Simulation summary

1. CHCCHCCO adsorbed on Rh(100): rev-vdW-DF2 (remark: this method missed its lab check) energy of adsorption (negative = exothermic) -5.87 eV, ΔE_f (vs. CH4(g), H2O(g), H2(g)) 5.20 eV
2. GB diffusion of H in the Σ5 (310)[001] symmetric tilt GB of fcc Ir: r2SCAN meta-GGA (remark: this method missed its lab check) energy of H in the substitutional position above its ground-state configuration there 1.04 eV, excess energy of H on an interstitial site over the most favorable H configuration there 0.00 eV
3. SiO2(101) surface in the α-cristobalite phase with a silanol number of 4.9 OH/nm² (single silanols), etch step (*O)SiF3 + HCl(g) + NH3(g) → *OH + NH3(g) + SiClF3(g) (HCl breaking the last Si-O back bond, with NH3 as the proton's relay; once the site has reacted with 2 HF), lateral cell size: 1.63 nm²: RPBE//r2SCAN+rVV10 (remark: r2SCAN+rVV10 missed its lab check on barriers; a better way to the gas may need less; a higher saddle may lie on the way; a proton is already shared or passed in the adsorbed state; the saddle covers only a later part of the step) overall energy barrier (largest increase from any state to a subsequent one, including desorption) 1.88 eV
4. amorphous phase of In-Ga-Zn-O with 4:1:1 cation stoichiometry, O atom (of a hydroxyl; neighbours Ga at 1.91 Å (which has 4 O), In at 2.28 Å (5 O), In at 2.61 Å (6 O); H at 0.970 Å; 0.97 Å from the defect) at interstitial H (charge -1; as a hydroxyl; nearest metals Ga at 2.4 Å, In at 2.7 Å, In at 2.7 Å, In at 2.9 Å and In at 3.1 Å): LAK ΔSCF on r2SCAN geometries (remark: a learned potential made the glass; metals trap two of the electrons, and in HSE06 such forms are almost never as stable as charge +1; includes a lasting rearrangement of the glass; without the cell's charged background, about 0.2 eV higher per unit of positive charge) oxygen 1s core-level binding energy minus its mean value in the film without defects 2.91 eV
5. reaction Al(N(CH3)2)3* → Al(N(CH3)2)2* + N(CH3)2* on Al-terminated RuAl(100) precovered with 1.9 Me-amd per nm², 1.61 nm² cell, Me-amd: N,N'-dimethylacetamidinate: r2SCAN+rVV10//rev-vdW-DF2 (remark: the same calculation in rev-vdW-DF2 missed its lab check on clean surfaces' barriers) E_a from the adsorbed reactant 0.99 eV, apparent activation energy relative to the gas-phase reactant -1.83 eV, change in transition-state energy from the clean surface, with both energies relative to the gas 0.35 eV
6. monolayer α-In2Se3-type Ga2SSe2 whose planes run Se, Ga, S, Ga, Se from the bottom, AbCaB stacking with sixfold metals and central anion centred, polar-form lattice: r2SCAN meta-GGA (remark: not checked against measurements) E − E_polar 667.04 meV per 5-atom cell
7. additional F atom adsorbed on the Si-terminated (110) surface of Mo3Si carrying 14.8 preadsorbed F per nm², periodic surface cell of 1.35 square nanometres: rev-vdW-DF2 (remark: the surface itself rearranges; the layer has a lower arrangement that the search missed; may include a further rebuilding of the surface) d_min(F–Si), adsorbate F to surface Si 1.69 Å, d_min(F–Mo), adsorbate F to surface Mo 2.28 Å
8. ZrSiO4 (space group I41/amd), interstitial Mn: HSE06 hybrid DFT (remark: a lower state may be missing; this method missed its lab check on levels) 0–0 transition energy for hole capture starting from charge state +1 4.18 eV, structural relaxation energy after a defect of charge +1 captures a hole 0.93 eV, avg. phonon energy (h⁺ capture at q = +1) 73 meV, lower-bound Huang-Rhys factor for capture of a hole by the defect with charge +1 12.7, classical hole capture barrier (q = +1) 2.83 eV, emission peak energy for radiative hole capture in charge state +1 3.25 eV